Calculated properties

amorphous SiO2 with 4.1 OH per nm², reaction O-H* + SiHCl3 → O-SiHCl2* + HCl, 1.45 nm² cell, gas at 10 Pa; transition-state theory on rev-vdW-DF2//r²SCAN+rVV10 (remark: this method missed its lab check on sticking probabilities; one patch of a glass that a learned potential made; the adsorbed and transition states count from slightly different forms of the surface; the reference surface relaxed to a lower form; the slab has a lower form); log10 of the net turnover frequency in s⁻¹ at 150 °C, neglecting competing reactions -4.8; log10 of the net turnover frequency in s⁻¹ at 250 °C, neglecting competing reactions -4.2; log10 of the net turnover frequency in s⁻¹ at 350 °C, neglecting competing reactions -3.8; log10 of the net turnover frequency in s⁻¹ at 450 °C, neglecting competing reactions -3.5